First-principles data

MACE-MPA-0 (machine-learned potential) run on yttrium indium oxide (YIn3O6) in R3, rhombohedral finished: ω_max(Γ) of the simulation cell = 566.4 cm⁻¹, energy relative to the composition-weighted average of In2O3 and Y2O3 in their R-3c forms = 12.20 meV atom⁻¹
DFT-PBEsol run on intermetallic ScAu4 in I4/m, tetragonal (remark: without LO-TO splitting) finished: highest Γ-point phonon frequency = 221 cm⁻¹
DFT-PBEsol run on ordered AlP0.6As0.4 in R3m, rhombohedral finished: stiffness matrix element C13 = 43.10 GPa, stiffness matrix element C33 = 155.8 GPa, stiffness matrix element C44 = 37.97 GPa, Poisson's ratio (Voigt–Reuss–Hill average) = 0.273, Vickers hardness predicted by an empirical model = 6.520 GPa, polycrystalline P-wave velocity = 6.866 km s⁻¹
DFT-r2SCAN run on BaScLiSSe2 in Cmcm, orthorhombic, +2% biaxial strain in the (100) plane finished: computed band gap Eg = 1.66 eV
DFT-r2SCAN run on intermetallic LuIrCoIn in F-43m, cubic finished: near-Fermi-level density of states (DOS, window half-width ≈ 0.2 eV) = 0.408 states/eV per atom, mean carrier speed at the Fermi energy = 2.881 10⁵ m/s
DFT-HSE06 run on intermetallic Nb2CrMn in Fm-3m, cubic, -2% uniaxial strain along [001] finished: volume per atom = 14.1 Å3/atom
DFT-PBEsol run on niobium tantalum silicide (NbTaSi) in I4/mmm, tetragonal finished: volume per atom = 16.4 Å3/atom
DFT-r2SCAN run on FeSi-type RuSi in P2_13, cubic, -2% biaxial strain in the (111) plane finished: strain-induced change in total energy = 16.25 meV atom⁻¹, average in-plane stress (tensile positive) = -10.05 GPa